Calculated properties

| Compound | Space group | System | Theory | Remark | IP [eV] |
|---|---|---|---|---|---|
| orthorhombic TaTlSe3 | #62 | (010) surface, 7.2 Å thick layer | HSE | - | 6.07 |
| tetragonal lithium zinc phosphate | #82 | (100) surface, 4.7 Å thick layer | GGA-PBEsol | - | 7.63 |
| In2Al3Sb5 | I-4m2 | (100) surface, 4.5 Å film | HSE | - | 5.31 |
| monoclinic barium tellurate | #14 | (001) surface, 20.3 Å thick layer | HSE | - | 6.37 |
| tetragonal GaIn2AsSb2 | #119 | (100) surface, 6.6 Å thick layer | HISS+SOC | - | 5.08 |
| hexagonal ZnSnTe2 | #186 | nanosheet, 3 ML | optB86b-vdW | doubtful | 5.71 |
| orthorhombic GaCdNO | #29 | (010) surface, 13.8 Å thick layer | LDA | - | 5.36 |
| LiYPo2 | R-3m | (11-20) surface, 13.1 Å film | rev-vdW-DF2 | - | 4.91 |
| monoclinic Sr4O3F2 | #12 | (010) surface, 7.2 Å thick layer | LDA | - | 3.31 |
| SiBiTe3 | - | point defect Si_Bi^{0} in a sheet, 30 atoms per supercell | HSE | - | 5.18 |
| Ca2CdI6 | P-31m | sheet, 4 layers | r²SCAN+D3(BJ) | doubtful: the cell may not be fully relaxed | 6.84 |
| rhombohedral SnCdPb2Se4 | #160 | (11-20) surface, 6.3 Å thick layer | HSE12 | - | 5.00 |
| MgTe | R-3m | sheet, 1 layer | HSEsol | - | 6.54 |
| orthorhombic sodium tetrafluoroaluminate | #63 | (110) surface, 10.6 Å thick layer | r²SCAN | - | 8.49 |
| orthorhombic thallium oxychloride | #59 | nanosheet, 2 ML | HSE06+D3 | - | 8.37 |
| AlGaN2 | - | (010) thin film, ca. 8 Å thick, outermost gallium exchanged for indium | HSEsol | - | 4.30 |
| Cs2LiFeCl6 | - | (110) film, about 14 Å thick, with Br for the outermost Cl | GGA-PBEsol | - | 5.75 |
| CuK2O2 | - | (110) thin film, thickness ≈ 11 Å, indices referred to the ordered cell, Hg substituted for the outermost Cu | HSE | - | 4.92 |
| InGeGaTe3 | P3m1 | (11-20) surface, 4.2 Å film | GGA-PBEsol | - | 5.02 |
| β-CuRbC2 | - | (110) surface, 9.5 Å thick layer | HSE | - | 5.19 |
| monoclinic Na5Cl4Br | #12 | (010) surface, 8.0 Å thick layer | HSE | - | 7.02 |
| rhombohedral BeCs4P2 | #166 | (11-20) surface, 9.0 Å thick layer | r²SCAN | - | 2.30 |
| hexagonal AuCaSb | #186 | (11-20) surface, 7.0 Å thick layer | GGA-PBEsol | - | 4.08 |
| aluminum oxychloride | - | nanosheet | MS2 | - | 8.40 |